Computed values

Compound; Space group; Theory; Result
TiPdSi; P21/m; r²SCAN; "states at the Fermi level per eV per atom of its element (Ti 3d) 0.83; states at the Fermi level per eV per atom of its element (Pd 4d) 0.13; states at the Fermi level per eV per atom of its element (Si 3p) 0.092"
trigonal Rb3Zn2VF9; P-3m1; r²SCAN+U; "other spins edge below the valence band top 3.75 eV; other spins edge above the conduction band bottom 0.14 eV"
cubic Fr2NaMgF6; Fm-3m; r²SCAN; net spin moment (with spin-orbit coupling) 0.41 μB per formula unit
EuSi6ON8; Imm2; r²SCAN; "nearest neighbours (Si–O) 1.62 Å; nearest neighbours (Si–N) 1.68 Å; nearest neighbours (Eu–N) 2.53 Å"
cubic Ca4MgAg; F-43m; r²SCAN; "electrons per atom (filled shells, Ag 4d) 9.9; band centre from the Fermi level (filled shells, Ag 4d) -5.17 eV"
K(HF)(H2PO4); P21/c; r²SCAN; elastic constant (C46) 1.8 GPa
monoclinic CsSnBrF2; Cm; r²SCAN+rVV10; "mean Bader charge (Cs) 0.88 e; mean Bader charge (Sn) 1.46 e; mean Bader charge (Br) -0.72 e; mean Bader charge (F) -0.81 e"
orthorhombic LaAsS3; Pna21; r²SCAN; "mean Bader basin volume (La) 21.4 Å³; mean Bader basin volume (As) 16.5 Å³; mean Bader basin volume (S) 27.3 Å³"